Computed values

## rhombohedral C [R-3m], two-dimensional structure, 2 layers
rev-vdW-DF2 results
energy of cleavage: 0.37 J/m2

## tetragonal InBi [P4/nmm], (001) facet, 20.1 Å film
LDA results
remark: doubtful: it includes the strain energy of another functional's geometry
surface energy γ: 0.32 J/m2

## rhombohedral YAlO3 [R-3c], (11-20) facet, 8.0 Å film
PBE results
surface energy γ: 1.22 J/m2

## fluorite-type PtIn2, (111) facet, 18.7 Å film
PBE results
theoretical bandgap: 0.00 eV